Task: estimate the PET-MAD, on a structure that it relaxed and DFT didn't result for a (110)-oriented surface of GdCu2 (space group Imma).
Answer: adsorption energy of N by a learned potential, which relaxed the structure -1.32 eV

Task: estimate the learned potential, on a structure that it relaxed and DFT didn't result for the (001) surface of Y2Ir2Al (space group Immm).
Answer: adsorption energy of N by a learned potential, which relaxed the structure -0.69 eV

Q: What does PET-MAD, on a structure that it relaxed and DFT didn't give for a (10-11)-oriented surface of ThIr3B2 (space group P6/mmm)?
A: The adsorption energy of N by a learned potential, which relaxed the structure is -2.59 eV.

Q: What does PET-MAD, on a structure that it relaxed and DFT didn't give for a (010)-oriented surface of FeB-type GdCu?
A: The adsorption energy of N by a learned potential, which relaxed the structure is -2.76 eV.

Q: What does learned potential, on a structure that it relaxed and DFT didn't give for the (001) surface of V3GeN (space group Cmcm)?
A: The adsorption energy of N by a learned potential, which relaxed the structure is -1.90 eV.

Q: What does learned potential, on a structure that it relaxed and DFT didn't give for a (210)-oriented surface of NbFeP (space group Pnma)?
A: The adsorption energy of N by a learned potential, which relaxed the structure is -0.79 eV.

Q: What does PET-MAD, on a structure that it relaxed and DFT didn't give for a (10-11)-oriented surface of MgRh6As4 (space group P-6m2)?
A: The adsorption energy of N by a learned potential, which relaxed the structure is 0.90 eV, the adsorption energy of O by a learned potential, which relaxed the structure is 0.25 eV and the adsorption energy of N less that of O by a learned potential, which relaxed the structure is 0.65 eV.

Task: estimate the PET-MAD, on a structure that it relaxed and DFT didn't result for a (111)-oriented surface of GdIr2 (space group Fd-3m).
Answer: adsorption energy of N by a learned potential, which relaxed the structure -1.12 eV, adsorption energy of O by a learned potential, which relaxed the structure -1.72 eV and adsorption energy of N less that of O by a learned potential, which relaxed the structure 0.60 eV

Task: estimate the learned potential, on a structure that it relaxed and DFT didn't result for the (010) surface of DyCo2RuB2 (space group Cmmm).
Answer: adsorption energy of N by a learned potential, which relaxed the structure -0.97 eV

Q: What does learned potential, on a structure that it relaxed and DFT didn't give for a (10-10)-oriented surface of Rh6PbAs4 (space group P-6m2)?
A: The adsorption energy of N by a learned potential, which relaxed the structure is 2.03 eV, the adsorption energy of O by a learned potential, which relaxed the structure is 1.15 eV and the adsorption energy of N less that of O by a learned potential, which relaxed the structure is 0.89 eV.

Q: What does learned potential, on a structure that it relaxed and DFT didn't give for a (001)-oriented surface of LiMgHfPd (space group P4/nmm)?
A: The adsorption energy of N by a learned potential, which relaxed the structure is -1.05 eV.

Q: What does PET-MAD, on a structure that it relaxed and DFT didn't give for the (201) surface of La2Ni2In (space group P4/mbm)?
A: The adsorption energy of N by a learned potential, which relaxed the structure is -1.44 eV.

Task: estimate the learned potential, on a structure that it relaxed and DFT didn't result for a (001)-oriented surface of WIr2 (space group Pnma).
Answer: adsorption energy of N by a learned potential, which relaxed the structure -0.43 eV, adsorption energy of O by a learned potential, which relaxed the structure -1.10 eV and adsorption energy of N less that of O by a learned potential, which relaxed the structure 0.67 eV

Q: What does PET-MAD, on a structure that it relaxed and DFT didn't give for a (001)-oriented surface of LaZrGe (space group I4/mmm)?
A: The adsorption energy of N by a learned potential, which relaxed the structure is -0.74 eV.

Q: What does learned potential, on a structure that it relaxed and DFT didn't give for the (110) surface of RuB2 (space group Pmmn)?
A: The adsorption energy of N by a learned potential, which relaxed the structure is 0.11 eV, the adsorption energy of O by a learned potential, which relaxed the structure is -0.52 eV and the adsorption energy of N less that of O by a learned potential, which relaxed the structure is 0.63 eV.

Task: estimate the learned potential, on a structure that it relaxed and DFT didn't result for a (0001)-oriented surface of Ru5Ir3B4 (space group P-6m2).
Answer: adsorption energy of N by a learned potential, which relaxed the structure -0.12 eV, adsorption energy of O by a learned potential, which relaxed the structure 0.67 eV and adsorption energy of N less that of O by a learned potential, which relaxed the structure -0.79 eV